First-principles data

We ran rev-vdW-DF2 on the reaction Ru(CH2CHCH2)2(cod)* → Ru(cyclo[CCH2CH2CHCHCH2CH2CH])(CH2CHCH2)2* + H* on Ru(0001) precovered with 7.5 O per nm² (1.59 nm² cell, cod: 1,5-cyclooctadiene) (remark: the barrier may be too high, as the path starts above the reactants' lowest state) and found that its C-H distance in the transition state (breaking bond) is 1.76 Å, its magnitude of the transition state's imaginary frequency (rigid slab) is 828 cm-1, its net Bader charge on the adsorbate in the transition state is 0.11 e and its zero-point correction to the forward barrier is -0.23 eV.
When the Mg-W pair (Mg_{Hf}–W_{Hf}) in ordered Hf₀.₅Zr₀.₅O₂ (space group #7) (polar orthorhombic phase, Hf and Zr in alternate (001) planes, charge +1, spin 1/2, about C1 symmetry, nucleus: Hf with 7 O at 2.02 to 2.28 Å, 2.28 Å from the atom with the most spin) is calculated with r²SCAN on HSE06 geometries (remark: the isotropic part lacks core polarization), the isotropic ¹⁷⁷Hf hyperfine coupling a is -15.3 MHz and the axial ¹⁷⁷Hf hyperfine coupling b (A∥ = a + 2b) is -0.86 MHz.
When the first intermediate in the aqueous cleavage of the Si-O bond of Si(OH)₃-OSi(OSiH₃)₃ (a cluster model of SiO₂) by water (3 further explicit waters, in pure water, associative path; at this point: adduct) is calculated with ωB97M-V/SMD//B3LYP-D4, the Si-O Wiberg bond order (bond to the leaving group) is 0.59, the intrinsic atomic orbital charge on the central Si is 1.88 e and the intrinsic atomic orbital charge on the leaving O is -1.03 e.
When interstitial H near the interface of Si3N4 on Si(111) (0.3 Å into the Si from interface 1, bonded to 1 N at charge +1, bonded to 1 Si at charge -1) is calculated with HISS (remark: one site in one model; its depth differs with its charge; the same calculation in HSE06 missed its lab check), the effective correlation energy U (charge 0) is -0.11 eV.